With r2SCAN+rVV10, we obtain for ScNbS4 (C2/m) a NN Nb–S separation of 2.43 Å and a NN Sc–S separation of 2.54 Å.
With r2SCAN+rVV10, we obtain for Ba2MnInSe5 (Cmc2_1) a NN Mn–Se separation of 2.40 Å, a NN In–Se separation of 2.63 Å and a NN Ba–Se separation of 3.23 Å.
Calculations on Na3Ag3CuF8 (C2/m) with r2SCAN+U yield a NN Cu–F separation of 1.94 Å, a NN Na–F separation of 2.23 Å and a NN Ag–F separation of 2.39 Å.
Calculations on CoNiPd3 (P2_1/m) with r2SCAN yield a NN Co–Ni separation of 2.51 Å, a NN Ni–Pd separation of 2.53 Å and a NN Co–Pd separation of 2.58 Å.